Computed values

K/Nb co-doped perovskite CaTiO₃ (1 K_Ca + 1 Nb_Ti per 8 f.u.), one SQS realization, zero-stress geometry, s.g. P1, a ≤ b ≤ c in pseudocubic notation by LDA (remark: not checked against measurements; the perovskite cell's tilts and polarity may come from its cation order) => mean interoctahedral B–X–B bond angle 155.0 deg, maximum lattice angle deviation from 90° 0.9 deg
perovskite (CaTiO₃)_8 cell with La occupying 1 and Li occupying 1 of the Ca positions, unstressed, most stable arrangement identified, Pm space group, pseudo-cubic notation with a ≤ b ≤ c by PBEsol (remark: not checked against measurements; the perovskite cell's tilts and polarity may come from its cation order) => mean interoctahedral B–X–B bond angle 153.4 deg, maximum lattice angle deviation from 90° 1.2 deg
K/Ta co-doped perovskite CaTiO₃ (1 K_Ca + 1 Ta_Ti per 8 f.u.), one SQS realization, zero-stress geometry, s.g. P1, a ≤ b ≤ c in pseudocubic notation by LDA (remark: not checked against measurements; the perovskite cell's tilts and polarity may come from its cation order) => mean interoctahedral B–X–B bond angle 155.0 deg, maximum lattice angle deviation from 90° 0.9 deg